We ran GGA-PBEsol on a sheet of MoTe2 (+1.6% uniaxial strain in its plane, at right angles to a shortest lattice vector, other dimensions held) and found that its ionisation energy is 4.97 eV.

When 3C-GaP is calculated with GW (G₀W₀@PBE), the computed Eg (direct) is 2.724 eV. In experiments on it, the smallest direct gap is 2.9 eV (0 K).

When Mg2GeZnS4 [P4mm] is calculated with optB88-vdW (remark: doubtful: it includes the strain energy of another functional's geometry), the formation energy per atom is -1.07 eV/atom.

When Sr2TiRuO6 [I4/m] ((001) plane strained biaxially by +2.4%, remaining dimensions unchanged) is calculated with LDA, the net spin moment is 0.18 Bohr magnetons per atom.

We ran rigid-ion Morse (force field) on ordered Ge0.5Si0.5O2 [P6_3] (biaxially strained by -1% in the (0001) plane) (remark: doubtful) and found that its total energy per atom referenced to zero strain is 2.349 meV per atom and its mean in-plane stress (negative in compression) is -1.560 GPa.

When a sheet of ordered Ta2Se0.5Te0.5 is calculated with GGA-PBE, the WF is 3.75 eV.

When Al3N2As [P3m1] is calculated with GGA-PBEsol, the average volume per atom is 13.5 Å³/atom.

We ran r2SCAN+rVV10 on CoPSe3 [R-3] and found that its computed band gap Eg is 0.00 eV.

We ran r²SCAN on Ga2AlNBi2 [I-4m2] and found that its density of states within about 0.2 eV of the Fermi energy is 0.374 states/eV per atom.

We ran PET-MAD-S 1.6 (machine-learned potential) on Nb2W2CN3 [Cmmm] and found that its lowest ω_opt(Γ) (< 0 if imaginary) is -96.39 cm⁻¹.

When CoAgAl2 [P4/mmm] is calculated with MACE-MPA-0 (machine-learned potential) (remark: not the ground state), the B0 is 137 GPa.

When Au2BrF [I4_1md] is calculated with SevenNet-0+D3(BJ) (machine-learned potential) (remark: doubtful: it relaxed to a cell whose proportions differ from the given one's by over 8%), the Voigt–Reuss–Hill shear modulus is 7.43 GPa, the E_Hill is 20.61 GPa, the elastic tensor component C11 is 37.60 GPa, the elastic tensor component C12 is 18.35 GPa, the elastic tensor component C13 is 27.24 GPa and the elastic tensor component C33 is 75.06 GPa.